At the ωB97M-V//ωB97X-D3(BJ) level, the gas-phase protolysis of the antimony complex Sb(N(CH$_{3}$)$_{2}$)3 by N$_{2}$H$_{4}$ to give Sb(N(CH$_{3}$)$_{2}$)2(NH$_{2}$NH) + HN(CH$_{3}$)$_{2}$ (remark: this method missed its lab check on activation energies; part of the path wasn't followed, so the barrier may be higher) shows a 298 K activation enthalpy for the singlet channel measured from the separated-reactant asymptote of 61.6 kJ/mol.
According to CCSD(T)//ωB97X-D3(BJ), the gas-phase insertion SiHCl3 + SiHCl → SiH2ClSiCl3 (remark: the same calculation in ωB97M-V missed its lab check on activation energies) has a 298 K activation enthalpy for the singlet channel measured from the separated-reactant asymptote of 15.4 kJ/mol.
At the CCSD(T)//ωB97X-D3(BJ) level, SiCl(CH$_{3}$)$_{3}$ + CH$_{3}$CH$_{2}$OH → SiCl(CH$_{3}$)$_{2}$(OCH$_{2}$CH$_{3}$) + CH$_{4}$ (gas-phase protonolysis) (remark: the same calculation in ωB97M-V missed its lab check on activation energies) shows a 298 K activation enthalpy for the singlet channel measured from the separated-reactant asymptote of 158.8 kJ/mol.